First-principles data

Boltzmann equation in r²SCAN+U predicts that Cs4KNiO4 in Pbca, orthorhombic (remark: without scattering by spins) has a lattice thermal conductivity anisotropy κ_max/κ_min at 300 K (r2SCAN+U, BTE) of 1.66, a lowest directional κ_L at 300 K (r2SCAN+U, phonon BTE) of 0.33 W/(m K) and a r2SCAN+U direction-averaged lattice thermal conductivity κ_L at 300 K of 0.43 W/(m K).
r²SCAN+rVV10, for the best-conducting or the mean polarisation predicts that δ1-molybdenum mononitride (remark: above a zero of ε1 at 2.62 eV that is too damped to count) has a lowest plasmon energy (best-conducting or mean polarization) of 13.70 eV.